Calculated properties

## Cc Cu2GeSe3 (010)/P21/c Ba2TiO4 (10-1) interface
r2SCAN+rVV10 results
W_sep: 1.07 J m⁻²
closest atomic contact across the interface: 1.79 Å
interface dipole potential: 2.97 eV